Computed values

When an isolated In solute atom in Fe₂CoSe₄ [C2/m, no. 12] is calculated with r2SCAN (remark: it replaces Fe; with a chemical potential of -0.56 eV for the replaced atom), the solution enthalpy referenced to the pure solute element is -0.33 eV.